With scalar-relativistic LDA, we obtain for a pair of neutral Y and Cd atoms in vacuum (lowest state found, E(AB) − E(A) − E(B)) (remark: not checked against measurements) an interaction energy ΔE$_{int}$ at 0.3 Å of 11011.3 eV, an interaction energy ΔE$_{int}$ at 0.35 Å of 7540.6 eV, an interaction energy ΔE$_{int}$ at 0.4 Å of 5266.5 eV, an interaction energy ΔE$_{int}$ at 0.45 Å of 3717.0 eV, an interaction energy ΔE$_{int}$ at 0.5 Å of 2710.3 eV and an interaction energy ΔE$_{int}$ at 0.6 Å of 1553.2 eV.
Calculations on the reaction [C2H3O2]* + Hf(NO3)4 → NO3* + [C2H3O2]Hf(NO3)3* at a full inhibitor layer of acetic acid (bound by AcOH → C2H3O2* + ½ H2; 7.4 per nm²) on pristine W(110) (A = 1.48 nm² per cell) with rev-vdW-DF2//r2SCAN+rVV10 (remark: not checked against measurements; from a constrained structure, not a true saddle) yield a transition-state level, with the zero of energy at the separated reactants of 3.79 eV.
With rev-vdW-DF2, we obtain for the band of the N-H stretch of hydrogen-bonded NH2 bonded to two Si (the lower in wavenumber of 2 such; one mode per cell) at the reacting site after the step N-H* + MoCl5 → N-MoCl4* + HCl on NH$_{2}$/NH-terminated β-Si$_{3}$N$_{4}$(0001) (6.0 NH$_{2}$ nm⁻², 6.0 NH nm⁻²) (in-plane cell area of 1.5 nm²) (remark: the product may have lower forms) a d$_{avg}$ of the bonds involved in the stretching mode of 1.065 angstrom.
Calculations on hexagonal Laves phase LuOs$_{2}$ (r2SCAN-optimized geometry) with r2SCAN + Boltzmann transport with a constant mean free path (remark: this method missed its lab check; a component's sign depends on the scattering that is assumed; so anisotropic that a polycrystal's value can lie far from the mean) yield an ordinary Hall coefficient R$_{0}$ at 295 K in a weak field parallel to a (negative for electron-like carriers) of 1.23 ×10⁻¹⁰ m³/C, a normal Hall coefficient at 295 K in a weak magnetic field parallel to c (negative for n-type conduction) of 1.73 ×10⁻¹⁰ m³/C and an orientationally averaged weak-field ordinary Hall coefficient at 295 K of 1.40 ×10⁻¹⁰ m³/C.